Calculated properties

r2SCAN predicts that NiHg4 in Im-3m, cubic (external pressure of 1.5 GPa) (remark: without LO-TO splitting) has a top optical phonon of 220 cm⁻¹.

SevenNet-l3i5 (machine-learned potential) gives AlInCu2 in P2/m (remark: doubtful: it relaxed to a cell whose proportions differ from the given one's by over 8%; without LO-TO splitting) a top optical phonon of 272 cm⁻¹.

PBEsol predicts that InGaS2 in P4/mmm, tetragonal (remark: without LO-TO splitting) has a top optical phonon of 255 cm⁻¹.

PBEsol gives GaAlSb2 in P3m1 (remark: without LO-TO splitting) a top optical phonon of 325 cm⁻¹.